Computed values

Formula & Case & Method & Remark & Length of the shortest nickel–carbon bond [Å] & Largest bond length d(Ni–C) [Å] & Ni–Si bond length to the surface [Å] & Shortest bond length Ni-Ni (to the surface) [Å] & Longest bond length Ni-Ni (to the surface) [Å] & Height h above the top non-H atom of the adsorbate-free slab [Å] \\
\hline
bare Pnma-NiSi(010) (shortest cell edge along b) & Ni atom (in C3NiO3; bonded to 3 C, and to Si and 2 Ni of the surface) of reacted Ni(CO)4 (split into C3NiO3 (on Ni and Si) and CO (on Ni)), adsorbate coverage of 0.89 per nm² & r2SCAN+rVV10 & the thin slab distorts; the surface is metastable, as it has a lower form; other products may be lower & 1.76 & 2.03 & 2.25 & 2.43 & 2.58 & 2.0 \\